DFT results

Within HSE12s, the (110) Li$_2$PtAl surface (F-43m) (8.5-Å-thick slab) (remark: doubtful: it includes the strain energy of another functional's geometry) is found to have a surface energy γ of 1.08 J/m².
Within vdW-DF3-opt1, the (001) surface of epsilon1-Cu3Ge (Pmmn) (9.0 Å film) (remark: doubtful: it includes the strain energy of another functional's geometry) is found to have a surface energy γ of 1.16 J/m².